* hydroxylated (0001) surface of wurtzite ZnO with 5.6 bridging OH groups per nm², surface Zn atom (bonded to 3 O, and to C of the adsorbate; 1.0 Å below the adsorbate-free surface's top heavy atom) beside reacted ZnEt2 (split into C2H5Zn (on O) and C2H5 (on Zn)), coverage 0.92 per nm²: r2SCAN on r2SCAN+rVV10 geometries (remark: the slab has an unscreened polarization field; other products may be lower) net Bader charge of the zinc atom in the ground state 1.09 e, Bader atomic charge q(Zn) in the core-hole final state, hole charge counted 1.65 e